Relaxed structures from a DFT study of Cr on Si's site at the perfect screw dislocation in Si (Fd-3m)

They can include metastable forms and reference structures, such as a clean host or a free molecule. Learned potentials proposed many of the starting structures, and made any amorphous part.

The defect in the dipole's cell (CrSi575, net moment 4 μB), relaxed in r2SCAN:
576
Lattice="20.3435 -18.8596 1.9249 19.8426 18.8596 -1.9245 0 0 15.3992" pbc="T T T"
Si 28.894 9.813 -0.951
Si 13.28 8.972 -0.7
Si 26.664 9.06 -0.733
Si 13.278 6.615 -0.632
Si 15.502 9.774 -0.554
Si 24.411 13.007 -0.57
Si 17.766 5.876 -0.465
Si 24.45 5.916 -0.537
Si 19.985 6.681 -0.454
Si 19.974 9.038 -0.493
Si 22.197 9.842 -0.535
Si 15.498 12.132 -0.518
Si 22.187 12.201 -0.479
Si 17.716 12.934 -0.439
Si 17.795 3.522 -0.327
Si 17.692 15.29 -0.302
Si 19.904 16.104 -0.28
Si 13.57 -0.452 0.046
Si 15.736 0.364 -0.035
Si 39.035 0.386 0.021
Si 19.831 18.456 -0.031
Si 5.588 0.441 0.087
Si 32.33 0.401 0.184
Si 24.657 -3.508 0.379
Si 13.504 -2.81 0.358
Si 29.002 0.378 0.407
Si 5.483 2.786 0.362
Si 34.549 3.516 0.428
Si 26.88 -2.705 0.514
Si 11.318 -3.7 0.646
Si 32.333 2.734 0.604
Si 7.716 3.511 0.608
Si 11.307 -6.019 0.722
Si 7.711 5.887 0.699
Si 29.151 -6.646 0.816
Si 30.023 6.665 0.855
Si 30.023 9.026 0.926
Si 9.055 -6.687 1.048
Si 9.926 6.658 1.041
Si 9.925 9.024 0.956
Si 31.351 -5.826 1.143
Si 27.783 5.952 1.148
Si 31.321 -3.422 1.18
Si 27.787 3.614 1.207
Si 12.156 9.785 1.171
Si 25.549 9.845 1.235
Si 12.204 2.678 1.345
Si 14.41 5.844 1.337
Si 25.545 12.211 1.303
Si 6.759 -2.665 1.384
Si 16.633 6.645 1.434
Si 23.33 6.702 1.397
Si 16.625 9.002 1.387
Si 23.321 9.06 1.372
Si 18.846 9.805 1.431
Si 14.374 12.918 1.395
Si 4.54 -3.489 1.507
Si 33.57 -2.786 1.539
Si 25.588 2.773 1.513
Si 14.426 3.486 1.485
Si 21.109 5.901 1.476
Si 18.835 12.161 1.479
Si 21.053 12.966 1.47
Si 10.283 -0.549 1.605
Si 18.921 2.735 1.63
Si 21.134 3.545 1.604
Si 21.022 15.321 1.615
Si 25.56 0.416 1.807
Si 16.785 -0.43 1.946
Si 23.378 -0.387 1.893
Si 33.542 -0.45 1.946
Si 2.183 0.414 1.916
Si 12.404 0.354 1.88
Si 18.994 0.385 1.89
Si 6.669 -0.34 2.033
Si 35.742 0.377 1.97
Si 19.15 -16.122 2.194
Si 21.363 -15.307 2.21
Si 21.287 -3.537 2.198
Si 16.835 -2.783 2.179
Si 23.5 -2.727 2.239
Si 21.346 -12.951 2.337
Si 19.095 -6.694 2.335
Si 21.314 -5.891 2.341
Si 14.621 -3.587 2.288
Si 35.669 2.721 2.297
Si 4.357 3.573 2.288
Si 16.895 -12.202 2.384
Si 23.566 -12.148 2.408
Si 16.884 -9.847 2.429
Si 23.568 -9.79 2.437
Si 19.105 -9.049 2.382
Si 14.633 -5.942 2.42
Si 14.673 -12.991 2.484
Si 25.796 -6.626 2.503
Si 10.152 -2.772 2.514
Si 12.415 -9.089 2.629
Si 25.788 -8.982 2.571
Si 12.418 -6.74 2.633
Si 28.052 -3.491 2.56
Si 31.161 3.526 2.612
Si 28.033 -5.858 2.687
Si 8.811 2.867 2.655
Si 31.157 5.88 2.725
Si 8.705 0.561 2.933
Si 28.822 0.568 2.879
Si 28.895 9.827 2.904
Si 7.934 -5.867 3.039
Si 11.058 5.851 3.034
Si 32.496 -6.715 3.072
Si 28.915 2.876 3.092
Si 26.671 6.698 3.131
Si 13.276 9 3.144
Si 26.668 9.06 3.133
Si 7.943 -3.498 3.159
Si 30.263 -2.751 3.186
Si 11.061 3.484 3.178
Si 13.283 6.637 3.217
Si 24.446 5.923 3.317
Si 15.502 9.78 3.295
Si 22.193 9.835 3.312
Si 15.494 12.137 3.33
Si 24.407 12.996 3.268
Si 24.466 3.568 3.434
Si 17.759 5.869 3.382
Si 19.98 6.675 3.391
Si 19.971 9.032 3.354
Si 22.184 12.193 3.368
Si 17.713 12.939 3.413
Si 34.703 -3.586 3.454
Si 3.389 -2.72 3.491
Si 15.566 2.7 3.468
Si 22.253 2.764 3.547
Si 17.784 3.512 3.517
Si 36.917 -2.783 3.566
Si 17.686 15.295 3.552
Si 19.898 16.105 3.577
Si 26.774 -0.342 3.719
Si 3.23 -0.38 3.831
Si 20.11 -0.403 3.839
Si 36.891 -0.431 3.836
Si 15.609 0.357 3.822
Si 22.303 0.413 3.8
Si 13.382 -0.458 3.927
Si 5.398 0.434 3.905
Si 32.515 0.368 3.945
Si 39.09 0.386 3.866
Si 19.831 18.454 3.859
Si 22.489 -16.095 4.109
Si 17.955 -3.566 4.119
Si 20.166 -2.753 4.092
Si 18.041 -15.335 4.159
Si 24.642 -3.488 4.227
Si 13.491 -2.802 4.207
Si 30.398 -0.553 4.171
Si 5.468 2.792 4.213
Si 18.014 -12.979 4.288
Si 24.686 -12.933 4.335
Si 20.233 -12.176 4.273
Si 20.225 -9.818 4.309
Si 22.447 -9.016 4.347
Si 15.759 -6.72 4.333
Si 22.442 -6.657 4.292
Si 17.977 -5.92 4.254
Si 26.863 -2.671 4.34
Si 34.527 3.499 4.28
Si 15.763 -9.075 4.37
Si 24.664 -5.85 4.383
Si 32.307 2.696 4.431
Si 13.547 -12.224 4.454
Si 26.909 -12.152 4.503
Si 13.544 -9.874 4.511
Si 26.911 -9.797 4.511
Si 11.258 -3.525 4.46
Si 7.655 3.682 4.495
Si 11.266 -5.899 4.558
Si 7.668 6 4.566
Si 29.148 -6.688 4.676
Si 30.018 6.671 4.707
Si 29.14 -9.046 4.755
Si 9.928 9.019 4.811
Si 30.021 9.029 4.776
Si 9.05 -6.668 4.906
Si 9.921 6.662 4.888
Si 31.399 -6.02 4.999
Si 27.798 5.906 5.028
Si 31.41 -3.7 5.056
Si 27.8 3.543 5.108
Si 12.161 9.76 5.051
Si 25.535 9.864 5.081
Si 6.767 -2.697 5.205
Si 12.214 2.65 5.224
Si 14.408 5.836 5.185
Si 23.321 6.705 5.248
Si 16.625 9 5.236
Si 23.316 9.062 5.222
Si 25.532 12.219 5.154
Si 4.545 -3.506 5.346
Si 14.435 3.472 5.34
Si 21.102 5.904 5.325
Si 16.633 6.64 5.285
Si 18.848 9.804 5.281
Si 18.838 12.162 5.328
Si 14.379 12.907 5.256
Si 21.059 12.968 5.319
Si 33.591 -2.812 5.392
Si 25.578 2.787 5.368
Si 8.683 0.53 5.457
Si 18.912 2.737 5.475
Si 21.125 3.549 5.45
Si 21.03 15.326 5.464
Si 25.657 0.439 5.634
Si 6.562 -0.374 5.74
Si 16.784 -0.432 5.749
Si 23.443 -0.375 5.74
Si 18.976 0.385 5.715
Si 33.66 -0.459 5.77
Si 2.193 0.411 5.824
Si 35.823 0.362 5.812
Si 12.302 0.325 5.875
Si 19.168 -16.123 6.045
Si 16.828 -2.782 6.021
Si 21.379 -15.314 6.059
Si 14.617 -3.59 6.133
Si 21.288 -3.531 6.051
Si 23.503 -2.717 6.095
Si 35.676 2.704 6.134
Si 4.355 3.57 6.146
Si 21.356 -12.958 6.187
Si 16.889 -12.205 6.237
Si 19.103 -9.048 6.235
Si 19.095 -6.692 6.189
Si 21.314 -5.887 6.193
Si 14.668 -13.004 6.341
Si 23.574 -12.156 6.259
Si 16.881 -9.849 6.281
Si 23.566 -9.801 6.286
Si 25.785 -6.659 6.346
Si 14.634 -5.943 6.262
Si 25.792 -9.02 6.414
Si 12.41 -6.724 6.437
Si 28.003 -3.514 6.379
Si 8.819 2.753 6.363
Si 12.41 -9.08 6.454
Si 28.01 -5.879 6.53
Si 10.163 -2.882 6.507
Si 31.124 3.489 6.458
Si 31.138 5.858 6.568
Si 30.355 -0.59 6.662
Si 10.266 -0.576 6.781
Si 28.891 9.822 6.754
Si 7.917 -5.863 6.898
Si 30.249 -2.901 6.897
Si 11.041 5.844 6.881
Si 32.508 -6.752 6.977
Si 7.914 -3.498 7.038
Si 28.899 2.783 7.037
Si 11.029 3.477 7.002
Si 26.651 6.735 6.956
Si 13.282 8.965 7.004
Si 26.656 9.081 6.969
Si 13.279 6.61 7.069
Si 15.502 9.77 7.148
Si 24.412 13.002 7.129
Si 17.767 5.875 7.235
Si 24.44 5.928 7.165
Si 19.987 6.68 7.246
Si 19.975 9.037 7.207
Si 22.198 9.84 7.166
Si 15.497 12.129 7.187
Si 22.188 12.199 7.221
Si 34.704 -3.599 7.313
Si 3.406 -2.724 7.336
Si 15.585 2.708 7.328
Si 24.453 3.573 7.288
Si 17.715 12.933 7.265
Si 36.911 -2.787 7.428
Si 22.241 2.767 7.394
Si 17.798 3.521 7.374
Si 17.686 15.289 7.406
Si 19.898 16.102 7.425
Si 32.368 0.311 7.63
Si 22.281 0.415 7.621
Si 3.358 -0.381 7.7
Si 13.574 -0.449 7.746
Si 20.078 -0.402 7.676
Si 26.625 -0.386 7.661
Si 36.859 -0.439 7.724
Si 15.741 0.366 7.666
Si 39.049 0.383 7.738
Si 19.818 18.452 7.692
Si 5.586 0.438 7.792
Si 20.156 -2.753 7.94
Si 28.727 0.557 7.873
Si 22.487 -16.095 7.974
Si 18.042 -15.338 8.002
Si 17.945 -3.563 7.967
Si 18.015 -12.983 8.135
Si 20.233 -12.18 8.119
Si 22.435 -6.667 8.141
Si 17.968 -5.919 8.104
Si 24.635 -3.511 8.075
Si 13.506 -2.808 8.059
Si 5.482 2.783 8.065
Si 34.517 3.471 8.11
Si 24.688 -12.934 8.196
Si 20.224 -9.824 8.157
Si 15.754 -9.078 8.221
Si 22.444 -9.023 8.195
Si 15.748 -6.721 8.185
Si 24.657 -5.869 8.229
Si 26.853 -2.707 8.204
Si 32.299 2.645 8.239
Si 13.527 -12.223 8.301
Si 11.32 -3.697 8.346
Si 7.715 3.506 8.31
Si 26.903 -12.136 8.402
Si 13.526 -9.859 8.357
Si 26.905 -9.787 8.389
Si 11.307 -6.016 8.423
Si 7.709 5.881 8.402
Si 29.139 -6.688 8.521
Si 29.141 -9.047 8.607
Si 30.017 6.672 8.557
Si 30.024 9.031 8.628
Si 9.924 6.65 8.745
Si 9.923 9.014 8.663
Si 9.055 -6.68 8.751
Si 31.365 -5.949 8.852
Si 31.358 -3.596 8.903
Si 27.753 3.69 8.927
Si 27.764 6.007 8.864
Si 12.158 9.76 8.886
Si 25.549 9.847 8.946
Si 12.205 2.679 9.047
Si 14.41 5.846 9.042
Si 25.545 12.212 9.008
Si 6.759 -2.667 9.084
Si 16.634 6.644 9.136
Si 23.33 6.704 9.105
Si 16.626 9 9.089
Si 23.321 9.062 9.075
Si 18.847 9.804 9.133
Si 14.37 12.91 9.101
Si 4.541 -3.493 9.208
Si 33.566 -2.821 9.241
Si 25.571 2.791 9.214
Si 14.427 3.487 9.188
Si 21.11 5.901 9.181
Si 18.836 12.16 9.181
Si 21.054 12.964 9.171
Si 10.285 -0.547 9.304
Si 18.923 2.736 9.334
Si 21.137 3.545 9.312
Si 21.022 15.319 9.316
Si 25.492 0.432 9.512
Si 33.441 -0.482 9.575
Si 23.329 -0.384 9.601
Si 2.174 0.411 9.63
Si 12.406 0.355 9.581
Si 18.998 0.386 9.602
Si 16.789 -0.429 9.652
Si 6.671 -0.342 9.735
Si 35.667 0.349 9.654
Si 19.152 -16.125 9.899
Si 21.364 -15.31 9.913
Si 21.279 -3.541 9.898
Si 16.836 -2.782 9.882
Si 23.489 -2.725 9.938
Si 21.345 -12.955 10.039
Si 19.09 -6.7 10.036
Si 21.309 -5.895 10.042
Si 14.623 -3.586 9.989
Si 35.642 2.697 9.987
Si 4.355 3.571 9.991
Si 16.881 -12.22 10.082
Si 23.563 -12.154 10.109
Si 16.876 -9.861 10.128
Si 23.561 -9.797 10.137
Si 19.098 -9.057 10.082
Si 14.634 -5.941 10.121
Si 14.657 -13.024 10.176
Si 25.781 -6.643 10.2
Si 28.015 -3.528 10.238
Si 10.153 -2.771 10.214
Si 12.415 -9.086 10.33
Si 25.78 -8.995 10.27
Si 12.418 -6.738 10.334
Si 28.772 0.57 10.324
Si 31.155 3.48 10.275
Si 28.014 -5.886 10.382
Si 8.811 2.867 10.356
Si 31.156 5.846 10.407
Si 8.707 0.561 10.634
Si 28.895 9.828 10.608
Si 7.934 -5.865 10.742
Si 11.059 5.85 10.739
Si 32.499 -6.748 10.803
Si 30.242 -2.861 10.809
Si 28.912 2.85 10.754
Si 26.668 9.064 10.849
Si 7.945 -3.496 10.86
Si 11.061 3.483 10.88
Si 13.283 6.637 10.926
Si 26.674 6.703 10.86
Si 13.275 9 10.861
Si 24.449 5.924 11.026
Si 15.503 9.78 10.998
Si 22.194 9.835 11.015
Si 15.493 12.136 11.035
Si 24.408 12.996 10.971
Si 17.76 5.868 11.084
Si 19.98 6.675 11.095
Si 19.972 9.031 11.056
Si 22.186 12.193 11.069
Si 17.712 12.94 11.113
Si 34.689 -3.593 11.169
Si 3.389 -2.723 11.191
Si 15.568 2.699 11.17
Si 17.785 3.512 11.221
Si 24.475 3.569 11.15
Si 36.9 -2.785 11.273
Si 22.261 2.764 11.258
Si 17.683 15.297 11.253
Si 19.895 16.106 11.275
Si 26.786 -0.339 11.364
Si 3.234 -0.382 11.535
Si 15.61 0.357 11.526
Si 22.317 0.414 11.531
Si 19.816 18.456 11.55
Si 30.245 -0.656 11.562
Si 13.383 -0.457 11.629
Si 20.12 -0.401 11.556
Si 36.799 -0.435 11.552
Si 32.386 0.321 11.631
Si 5.4 0.435 11.607
Si 39.028 0.379 11.577
Si 22.486 -16.098 11.813
Si 17.957 -3.567 11.821
Si 20.17 -2.753 11.797
Si 18.019 -15.349 11.855
Si 24.648 -3.485 11.917
Si 13.492 -2.802 11.907
Si 5.47 2.794 11.915
Si 18.003 -12.991 11.986
Si 24.685 -12.935 12.037
Si 20.225 -12.182 11.973
Si 20.221 -9.824 12.009
Si 22.444 -9.018 12.047
Si 15.758 -6.724 12.033
Si 22.442 -6.658 11.991
Si 17.977 -5.922 11.955
Si 26.868 -2.66 12.027
Si 34.503 3.477 11.971
Si 13.539 -12.239 12.145
Si 15.759 -9.081 12.069
Si 24.665 -5.847 12.081
Si 32.277 2.665 12.121
Si 26.908 -12.153 12.205
Si 13.541 -9.885 12.208
Si 26.908 -9.798 12.213
Si 11.259 -3.524 12.16
Si 7.656 3.685 12.195
Si 11.266 -5.898 12.258
Si 7.669 6.004 12.266
Si 29.14 -6.687 12.378
Si 30.028 6.649 12.398
Si 29.136 -9.044 12.457
Si 9.928 9.029 12.513
Si 30.024 9.014 12.471
Si 9.051 -6.668 12.608
Si 9.921 6.67 12.589
Si 31.383 -6.002 12.706
Si 27.824 5.853 12.733
Si 31.354 -3.677 12.771
Si 27.851 3.465 12.827
Si 12.154 9.789 12.759
Si 25.536 9.865 12.791
Si 6.768 -2.697 12.905
Si 12.214 2.649 12.924
Si 14.409 5.834 12.888
Si 16.626 9 12.937
Si 23.317 9.061 12.925
Si 25.532 12.22 12.859
Si 4.547 -3.506 13.046
Si 14.434 3.471 13.041
Si 21.103 5.904 13.028
Si 16.633 6.641 12.986
Si 23.323 6.703 12.953
Si 18.849 9.805 12.98
Si 18.839 12.163 13.026
Si 14.375 12.915 12.955
Si 21.06 12.97 13.018
Si 33.55 -2.827 13.1
Si 25.61 2.771 13.073
Si 8.686 0.531 13.155
Si 18.915 2.736 13.178
Si 21.129 3.548 13.156
Si 21.033 15.327 13.16
Si 6.567 -0.373 13.439
Si 18.979 0.384 13.424
Si 25.763 0.429 13.353
Si 33.471 -0.484 13.53
Si 16.786 -0.433 13.453
Si 23.515 -0.374 13.456
Si 2.184 0.413 13.517
Si 35.688 0.354 13.539
Si 12.3 0.324 13.574
Si 19.15 -16.128 13.744
Si 16.829 -2.783 13.721
Si 21.366 -15.318 13.758
Si 14.617 -3.592 13.833
Si 21.302 -3.528 13.752
Si 23.523 -2.717 13.798
Si 35.645 2.704 13.839
Si 4.355 3.575 13.844
Si 21.351 -12.96 13.886
Si 16.878 -12.216 13.934
Si 19.1 -9.051 13.934
Si 19.097 -6.693 13.889
Si 21.318 -5.886 13.894
Si 14.655 -13.02 14.035
Si 23.572 -12.153 13.958
Si 16.877 -9.856 13.98
Si 23.57 -9.794 13.986
Si 25.8 -6.637 14.044
Si 14.633 -5.946 13.961
Cr 30.58 -0.213 14.012
Si 25.798 -9.004 14.113
Si 12.409 -6.729 14.135
Si 28.04 -3.454 14.063
Si 8.82 2.755 14.061
Si 12.41 -9.086 14.15
Si 28.024 -5.831 14.226
Si 10.162 -2.882 14.207
Si 31.153 3.482 14.173
Si 31.147 5.853 14.266
Si 30.231 -2.616 14.523
Si 10.265 -0.576 14.482
Si 7.917 -5.863 14.599
Si 11.042 5.847 14.579
Si 32.491 -6.712 14.689
Si 7.914 -3.497 14.738
Si 28.984 2.635 14.744
Si 11.029 3.479 14.701
Si 26.668 6.706 14.651
Si 34.695 -3.591 15.015
Si 3.408 -2.721 15.032
Si 15.584 2.706 15.026
Si 24.47 3.56 14.987
Si 36.905 -2.784 15.125
Si 22.253 2.762 15.093
Si 22.314 0.409 15.32
Si 3.362 -0.377 15.389
Si 20.1 -0.402 15.375
Si 26.803 -0.38 15.398
Si 36.835 -0.434 15.405
Si 20.164 -2.752 15.639
Si 22.484 -16.092 15.67
Si 18.023 -15.347 15.7
Si 17.95 -3.562 15.666
Si 18.006 -12.988 15.833
Si 20.227 -12.183 15.817
Si 22.443 -6.664 15.841
Si 17.97 -5.918 15.803
Si 24.691 -12.927 15.895
Si 20.224 -9.825 15.856
Si 15.756 -9.077 15.919
Si 22.445 -9.021 15.894
Si 15.75 -6.72 15.883
Si 24.667 -5.864 15.929
Si 13.533 -12.224 16
Si 26.906 -12.123 16.1
Si 13.528 -9.86 16.055
Si 26.913 -9.769 16.088
Si 29.148 -9.016 16.304
